Relaxed structures from a DFT study of V on Si's site at the perfect screw dislocation in Si (Fd-3m)

They can include metastable forms and reference structures, such as a clean host or a free molecule. Learned potentials proposed many of the starting structures, and made any amorphous part.

The defect in the dipole's cell (Si575V, charge -1, net moment 2 μB), relaxed in r2SCAN:
576
Lattice="20.3435 -18.8596 1.9249 19.8426 18.8596 -1.9245 0 0 15.3992" pbc="T T T"
Si 28.894 9.811 -0.94
Si 13.283 8.972 -0.7
Si 26.661 9.065 -0.718
Si 13.279 6.615 -0.63
Si 15.501 9.783 -0.561
Si 24.413 13.009 -0.569
Si 17.764 5.88 -0.461
Si 24.445 5.923 -0.516
Si 19.973 9.042 -0.493
Si 22.196 9.845 -0.529
Si 15.499 12.143 -0.539
Si 22.189 12.204 -0.484
Si 17.72 12.94 -0.455
Si 19.983 6.685 -0.446
Si 17.793 3.525 -0.318
Si 17.698 15.295 -0.331
Si 19.911 16.108 -0.3
Si 19.852 18.46 -0.056
Si 15.735 0.364 -0.028
Si 39.062 0.391 -0.003
Si 13.571 -0.454 0.05
Si 5.598 0.443 0.081
Si 28.799 0.529 0.285
Si 24.643 -3.509 0.393
Si 13.504 -2.814 0.362
Si 5.489 2.787 0.357
Si 34.394 3.384 0.359
Si 26.863 -2.7 0.529
Si 11.32 -3.706 0.648
Si 7.721 3.511 0.606
Si 11.307 -6.025 0.727
Si 7.713 5.886 0.701
Si 29.144 -6.66 0.828
Si 30.025 6.671 0.875
Si 30.017 9.027 0.936
Si 9.927 6.658 1.045
Si 9.927 9.024 0.962
Si 9.055 -6.69 1.052
V 32.347 2.137 1.099
Si 31.36 -5.879 1.161
Si 31.333 -3.496 1.236
Si 27.773 5.994 1.199
Si 12.161 9.775 1.178
Si 12.207 2.678 1.349
Si 27.755 3.672 1.279
Si 14.41 5.848 1.342
Si 25.549 9.847 1.251
Si 25.546 12.212 1.306
Si 14.365 12.967 1.349
Si 6.765 -2.665 1.381
Si 33.54 -2.686 1.441
Si 16.632 6.651 1.437
Si 23.327 6.705 1.416
Si 16.624 9.01 1.38
Si 23.321 9.063 1.379
Si 18.847 9.81 1.429
Si 4.545 -3.487 1.5
Si 25.567 2.795 1.549
Si 14.427 3.489 1.492
Si 21.106 5.904 1.487
Si 18.837 12.166 1.465
Si 21.057 12.969 1.463
Si 10.288 -0.551 1.604
Si 18.918 2.736 1.64
Si 21.13 3.547 1.621
Si 21.028 15.323 1.597
Si 33.477 -0.295 1.698
Si 25.502 0.434 1.847
Si 23.338 -0.383 1.922
Si 2.199 0.418 1.902
Si 12.406 0.354 1.884
Si 18.989 0.385 1.905
Si 35.731 0.405 1.89
Si 16.783 -0.433 1.956
Si 6.679 -0.339 2.027
Si 19.158 -16.117 2.179
Si 21.37 -15.307 2.2
Si 21.277 -3.543 2.209
Si 16.831 -2.786 2.187
Si 35.655 2.751 2.211
Si 21.348 -12.952 2.334
Si 19.084 -6.709 2.34
Si 21.302 -5.898 2.348
Si 14.62 -3.593 2.293
Si 23.487 -2.726 2.253
Si 4.363 3.575 2.284
Si 16.855 -12.246 2.385
Si 23.566 -12.148 2.407
Si 16.868 -9.883 2.432
Si 23.565 -9.79 2.439
Si 19.088 -9.067 2.385
Si 14.63 -5.948 2.424
Si 14.643 -13.101 2.479
Si 25.79 -6.626 2.509
Si 10.156 -2.775 2.515
Si 12.411 -9.098 2.633
Si 25.785 -8.982 2.574
Si 12.416 -6.749 2.638
Si 28.035 -3.487 2.573
Si 30.996 3.656 2.603
Si 28.026 -5.856 2.693
Si 8.817 2.869 2.653
Si 28.8 0.596 2.821
Si 31.106 5.959 2.794
Si 8.713 0.562 2.93
Si 28.892 9.83 2.921
Si 7.936 -5.869 3.043
Si 11.061 5.853 3.038
Si 32.505 -6.73 3.084
Si 7.947 -3.5 3.157
Si 30.244 -2.751 3.195
Si 28.849 2.904 3.178
Si 11.064 3.486 3.181
Si 13.285 6.642 3.223
Si 26.661 6.717 3.176
Si 13.277 9.006 3.152
Si 26.661 9.074 3.16
Si 24.439 5.932 3.343
Si 15.498 9.805 3.278
Si 22.194 9.837 3.317
Si 15.486 12.17 3.292
Si 24.411 12.997 3.269
Si 34.685 -3.516 3.37
Si 17.759 5.87 3.384
Si 19.979 6.678 3.4
Si 19.972 9.035 3.352
Si 22.188 12.195 3.361
Si 17.713 12.95 3.393
Si 36.918 -2.766 3.525
Si 3.396 -2.718 3.481
Si 15.567 2.698 3.474
Si 17.783 3.513 3.526
Si 24.452 3.576 3.471
Si 17.686 15.306 3.516
Si 22.243 2.768 3.571
Si 19.903 16.111 3.552
Si 26.772 -0.329 3.721
Si 3.244 -0.377 3.817
Si 36.884 -0.415 3.761
Si 15.607 0.356 3.83
Si 22.29 0.417 3.834
Si 32.479 0.44 3.787
Si 39.091 0.393 3.825
Si 19.837 18.461 3.819
Si 13.382 -0.461 3.932
Si 20.101 -0.402 3.861
Si 5.409 0.436 3.898
Si 22.497 -16.092 4.099
Si 18.039 -15.337 4.143
Si 17.951 -3.572 4.127
Si 20.161 -2.755 4.104
Si 30.386 -0.526 4.11
Si 24.636 -3.484 4.24
Si 13.491 -2.806 4.211
Si 5.476 2.795 4.208
Si 34.511 3.497 4.223
Si 18.012 -12.985 4.28
Si 24.689 -12.93 4.334
Si 20.229 -12.178 4.269
Si 20.222 -9.822 4.31
Si 22.443 -9.016 4.35
Si 15.754 -6.73 4.337
Si 22.438 -6.658 4.297
Si 17.971 -5.927 4.259
Si 13.526 -12.25 4.442
Si 15.753 -9.087 4.369
Si 24.66 -5.847 4.39
Si 26.854 -2.658 4.355
Si 32.253 2.769 4.352
Si 26.911 -12.148 4.504
Si 13.536 -9.897 4.511
Si 26.912 -9.792 4.515
Si 11.259 -3.529 4.462
Si 7.661 3.685 4.492
Si 11.266 -5.904 4.562
Si 7.671 6.005 4.566
Si 29.147 -6.678 4.682
Si 29.14 -9.037 4.758
Si 29.992 6.719 4.765
Si 9.93 9.028 4.813
Si 30.005 9.062 4.814
Si 9.049 -6.668 4.913
Si 9.923 6.67 4.89
Si 31.398 -6.005 4.996
Si 31.409 -3.683 5.058
Si 27.787 5.905 5.072
Si 12.159 9.783 5.054
Si 25.532 9.873 5.103
Si 6.775 -2.698 5.202
Si 12.218 2.649 5.227
Si 27.759 3.53 5.191
Si 14.411 5.835 5.187
Si 16.625 9.008 5.217
Si 23.313 9.067 5.233
Si 25.53 12.226 5.163
Si 14.377 12.934 5.22
Si 4.553 -3.505 5.337
Si 33.587 -2.766 5.321
Si 14.437 3.472 5.345
Si 21.097 5.908 5.338
Si 16.632 6.647 5.281
Si 23.316 6.71 5.27
Si 18.85 9.808 5.275
Si 18.841 12.166 5.307
Si 21.064 12.971 5.308
Si 25.548 2.792 5.417
Si 21.04 15.328 5.439
Si 8.694 0.531 5.451
Si 18.907 2.739 5.488
Si 21.118 3.553 5.473
Si 33.66 -0.4 5.619
Si 6.575 -0.373 5.731
Si 18.968 0.386 5.733
Si 25.682 0.446 5.667
Si 35.835 0.38 5.741
Si 16.78 -0.434 5.76
Si 23.46 -0.373 5.764
Si 2.201 0.415 5.802
Si 12.304 0.323 5.879
Si 19.173 -16.118 6.023
Si 21.384 -15.313 6.05
Si 16.825 -2.785 6.028
Si 14.615 -3.596 6.138
Si 21.287 -3.531 6.063
Si 23.502 -2.715 6.112
Si 35.662 2.716 6.087
Si 4.363 3.572 6.141
Si 21.355 -12.957 6.182
Si 16.88 -12.212 6.228
Si 19.097 -9.052 6.235
Si 19.092 -6.696 6.193
Si 21.311 -5.887 6.2
Si 14.656 -13.01 6.329
Si 23.574 -12.154 6.258
Si 16.876 -9.856 6.28
Si 23.566 -9.798 6.288
Si 14.631 -5.95 6.266
Si 25.792 -9.014 6.417
Si 12.409 -6.732 6.441
Si 25.786 -6.651 6.352
Si 28.008 -3.495 6.394
Si 8.825 2.754 6.359
Si 12.406 -9.088 6.458
Si 28.01 -5.863 6.535
Si 10.165 -2.885 6.51
Si 31.116 3.491 6.464
Si 30.367 -0.561 6.633
Si 31.13 5.861 6.591
Si 10.269 -0.579 6.783
Si 28.883 9.837 6.789
Si 7.919 -5.863 6.907
Si 30.257 -2.871 6.903
Si 11.043 5.846 6.881
Si 32.501 -6.721 6.981
Si 7.917 -3.498 7.039
Si 11.032 3.478 7.003
Si 26.646 6.735 6.994
Si 13.284 8.967 6.995
Si 26.651 9.083 6.991
Si 28.906 2.774 7.107
Si 13.28 6.612 7.067
Si 15.505 9.773 7.127
Si 15.505 12.128 7.142
Si 24.413 13.007 7.134
Si 34.701 -3.567 7.249
Si 17.763 5.884 7.237
Si 24.434 5.931 7.191
Si 19.973 9.042 7.206
Si 22.196 9.845 7.173
Si 22.188 12.203 7.216
Si 17.722 12.936 7.24
Si 3.416 -2.722 7.322
Si 15.584 2.708 7.335
Si 24.437 3.576 7.334
Si 19.984 6.685 7.256
Si 36.917 -2.775 7.388
Si 22.23 2.769 7.421
Si 17.794 3.528 7.384
Si 17.702 15.291 7.363
Si 19.914 16.105 7.395
Si 32.403 0.349 7.512
Si 22.286 0.414 7.641
Si 19.855 18.457 7.639
Si 3.377 -0.378 7.675
Si 20.08 -0.403 7.688
Si 26.664 -0.368 7.708
Si 36.871 -0.426 7.658
Si 15.737 0.365 7.673
Si 39.063 0.389 7.694
Si 13.573 -0.453 7.751
Si 5.601 0.438 7.78
Si 22.496 -16.091 7.961
Si 18.036 -15.336 7.977
Si 17.942 -3.566 7.974
Si 20.152 -2.754 7.95
Si 28.784 0.541 7.976
Si 18.011 -12.983 8.126
Si 20.23 -12.18 8.114
Si 22.436 -6.664 8.147
Si 17.964 -5.923 8.108
Si 24.642 -3.505 8.091
Si 13.505 -2.812 8.063
Si 5.492 2.783 8.057
Si 34.524 3.469 8.086
Si 24.691 -12.931 8.194
Si 20.222 -9.825 8.157
Si 15.75 -9.085 8.222
Si 22.442 -9.021 8.197
Si 15.745 -6.728 8.189
Si 24.658 -5.863 8.237
Si 26.862 -2.695 8.227
Si 32.302 2.655 8.24
Si 13.524 -12.232 8.301
Si 7.722 3.507 8.306
Si 26.906 -12.13 8.402
Si 13.522 -9.868 8.361
Si 26.908 -9.779 8.392
Si 11.307 -6.021 8.43
Si 11.32 -3.703 8.35
Si 7.711 5.882 8.4
Si 29.142 -6.671 8.526
Si 29.143 -9.035 8.609
Si 30.022 6.659 8.597
Si 9.925 6.651 8.745
Si 9.924 9.014 8.662
Si 30.024 9.021 8.651
Si 9.051 -6.67 8.77
Si 31.358 -5.903 8.86
Si 31.353 -3.53 8.941
Si 27.765 6.005 8.901
Si 12.16 9.758 8.876
Si 12.206 2.679 9.05
Si 27.762 3.686 8.991
Si 14.41 5.849 9.042
Si 25.547 9.85 8.964
Si 25.544 12.215 9.014
Si 6.765 -2.67 9.085
Si 16.631 6.653 9.137
Si 23.327 6.708 9.128
Si 16.623 9.011 9.079
Si 23.319 9.066 9.086
Si 18.845 9.81 9.129
Si 14.386 12.892 9.054
Si 4.544 -3.488 9.201
Si 33.583 -2.798 9.182
Si 14.426 3.489 9.192
Si 21.106 5.905 9.193
Si 18.836 12.165 9.165
Si 21.055 12.969 9.163
Si 10.288 -0.551 9.306
Si 18.918 2.739 9.347
Si 25.574 2.796 9.254
Si 21.13 3.549 9.335
Si 21.027 15.324 9.297
Si 33.477 -0.453 9.452
Si 25.502 0.435 9.548
Si 23.337 -0.381 9.622
Si 2.202 0.416 9.599
Si 12.407 0.354 9.585
Si 18.99 0.387 9.608
Si 35.704 0.361 9.587
Si 16.783 -0.432 9.657
Si 6.679 -0.342 9.729
Si 19.155 -16.119 9.872
Si 21.368 -15.307 9.897
Si 21.277 -3.541 9.908
Si 16.832 -2.786 9.888
Si 21.346 -12.952 10.033
Si 19.086 -6.704 10.04
Si 21.304 -5.896 10.048
Si 14.62 -3.592 9.994
Si 23.487 -2.725 9.952
Si 35.657 2.702 9.96
Si 4.362 3.573 9.981
Si 16.879 -12.225 10.079
Si 23.564 -12.151 10.107
Si 16.873 -9.866 10.129
Si 23.563 -9.793 10.138
Si 19.094 -9.061 10.083
Si 14.632 -5.948 10.126
Si 14.654 -13.028 10.177
Si 25.786 -6.632 10.208
Si 10.155 -2.774 10.218
Si 12.415 -9.098 10.339
Si 25.782 -8.987 10.273
Si 12.417 -6.749 10.341
Si 28.032 -3.502 10.265
Si 31.183 3.459 10.336
Si 28.022 -5.868 10.39
Si 8.816 2.868 10.354
Si 31.158 5.825 10.448
Si 28.8 0.562 10.494
Si 8.713 0.562 10.632
Si 28.909 9.798 10.643
Si 11.06 5.852 10.739
Si 32.506 -6.753 10.783
Si 7.936 -5.868 10.762
Si 28.926 2.863 10.826
Si 7.947 -3.498 10.867
Si 30.244 -2.784 10.882
Si 11.063 3.485 10.882
Si 13.284 6.639 10.926
Si 26.679 6.706 10.895
Si 13.276 9.002 10.856
Si 26.669 9.064 10.867
Si 24.452 5.928 11.049
Si 15.502 9.79 10.99
Si 22.191 9.839 11.021
Si 15.493 12.148 11.012
Si 24.408 12.999 10.974
Si 34.728 -3.624 11.077
Si 17.756 5.873 11.087
Si 19.977 6.679 11.103
Si 19.969 9.036 11.055
Si 22.185 12.197 11.064
Si 17.715 12.944 11.097
Si 36.928 -2.787 11.226
Si 3.395 -2.719 11.182
Si 15.564 2.699 11.175
Si 17.779 3.516 11.23
Si 24.482 3.573 11.19
Si 17.691 15.3 11.223
Si 22.263 2.768 11.279
Si 19.904 16.11 11.255
Si 26.773 -0.342 11.416
Si 3.243 -0.378 11.516
Si 36.886 -0.433 11.458
Si 15.607 0.356 11.531
Si 22.297 0.416 11.538
Si 32.503 0.362 11.491
Si 39.091 0.383 11.517
Si 19.834 18.46 11.519
Si 13.382 -0.462 11.633
Si 20.106 -0.402 11.562
Si 5.409 0.436 11.598
Si 22.496 -16.094 11.795
Si 18.032 -15.35 11.834
Si 17.952 -3.572 11.828
Si 20.163 -2.755 11.805
Si 30.386 -0.567 11.779
Si 24.633 -3.491 11.936
Si 13.49 -2.807 11.913
Si 5.474 2.795 11.907
Si 18.003 -12.993 11.983
Si 24.685 -12.934 12.034
Si 20.224 -12.185 11.969
Si 20.218 -9.827 12.01
Si 22.44 -9.022 12.049
Si 15.754 -6.734 12.038
Si 22.435 -6.662 11.997
Si 17.972 -5.928 11.96
Si 26.852 -2.672 12.047
Si 34.524 3.459 11.957
Si 15.756 -9.092 12.073
Si 24.657 -5.854 12.089
Si 13.541 -12.257 12.159
Si 26.908 -12.154 12.203
Si 13.539 -9.902 12.217
Si 26.907 -9.8 12.214
Si 11.259 -3.533 12.164
Si 32.309 2.657 12.199
Si 7.659 3.685 12.192
Si 11.267 -5.909 12.266
Si 7.67 6.005 12.266
Si 29.139 -6.693 12.38
Si 29.136 -9.049 12.457
Si 30.068 6.573 12.487
Si 9.928 9.029 12.515
Si 30.039 8.959 12.509
Si 9.057 -6.689 12.623
Si 9.923 6.67 12.591
Si 31.393 -6.033 12.692
Si 31.401 -3.719 12.749
Si 27.827 5.863 12.771
Si 12.157 9.783 12.758
Si 25.534 9.868 12.804
Si 6.772 -2.693 12.905
Si 12.215 2.649 12.927
Si 27.879 3.49 12.903
Si 14.409 5.835 12.89
Si 16.624 9.007 12.93
Si 23.314 9.065 12.932
Si 25.532 12.223 12.862
Si 14.374 12.93 12.936
Si 4.55 -3.503 13.039
Si 33.609 -2.882 12.993
Si 14.434 3.472 13.046
Si 21.1 5.907 13.037
Si 16.631 6.646 12.988
Si 23.32 6.707 12.971
Si 18.848 9.809 12.978
Si 18.841 12.167 13.013
Si 21.062 12.974 13.011
Si 25.627 2.784 13.116
Si 21.038 15.33 13.143
Si 33.713 -0.555 13.237
Si 8.693 0.532 13.153
Si 18.909 2.738 13.187
Si 21.122 3.551 13.171
Si 6.573 -0.37 13.433
Si 18.969 0.385 13.433
Si 25.702 0.437 13.371
Si 35.835 0.361 13.433
Si 16.78 -0.437 13.459
Si 23.472 -0.374 13.465
Si 2.198 0.415 13.501
Si 12.302 0.323 13.578
Si 19.168 -16.128 13.721
Si 21.378 -15.319 13.743
Si 16.824 -2.788 13.728
Si 14.614 -3.601 13.838
Si 21.29 -3.533 13.762
Si 23.506 -2.718 13.811
Si 35.669 2.696 13.827
Si 4.36 3.574 13.838
Si 21.349 -12.963 13.883
Si 16.875 -12.226 13.936
Si 19.095 -9.058 13.937
Si 19.091 -6.7 13.894
Si 21.31 -5.89 13.9
Si 14.656 -13.039 14.048
Si 23.568 -12.16 13.957
Si 16.874 -9.867 13.984
Si 23.56 -9.805 13.988
Si 14.63 -5.957 13.968
Si 25.786 -9.024 14.117
Si 12.408 -6.746 14.142
Si 25.777 -6.664 14.052
Si 27.986 -3.521 14.087
Si 8.824 2.755 14.06
Si 12.41 -9.105 14.164
Si 27.998 -5.881 14.233
Si 10.165 -2.885 14.208
Si 30.312 -0.622 14.278
Si 31.184 5.697 14.358
Si 10.268 -0.579 14.482
Si 31.376 3.262 14.504
Si 7.919 -5.865 14.603
Si 30.229 -2.911 14.582
Si 11.043 5.848 14.582
Si 32.499 -6.721 14.686
Si 7.917 -3.499 14.736
Si 11.031 3.48 14.704
Si 26.665 6.714 14.684
Si 32.382 0.324 14.917
Si 29.017 2.76 14.864
Si 34.699 -3.57 14.963
Si 3.414 -2.719 15.024
Si 15.583 2.707 15.033
Si 24.46 3.567 15.014
Si 36.917 -2.777 15.093
Si 22.245 2.765 15.109
Si 22.291 0.412 15.338
Si 3.373 -0.375 15.376
Si 20.084 -0.405 15.386
Si 26.677 -0.374 15.418
Si 36.871 -0.428 15.356
Si 20.153 -2.756 15.649
Si 22.491 -16.091 15.659
Si 18.036 -15.355 15.679
Si 17.942 -3.569 15.674
Si 18.003 -12.999 15.835
Si 20.221 -12.188 15.816
Si 22.434 -6.668 15.848
Si 17.963 -5.927 15.808
Si 24.691 -12.93 15.894
Si 20.218 -9.832 15.859
Si 15.748 -9.095 15.925
Si 22.439 -9.025 15.898
Si 15.745 -6.736 15.889
Si 24.656 -5.867 15.937
Si 13.521 -12.257 16.021
Si 26.906 -12.127 16.102
Si 13.524 -9.89 16.065
Si 26.909 -9.776 16.093
Si 29.145 -9.026 16.31
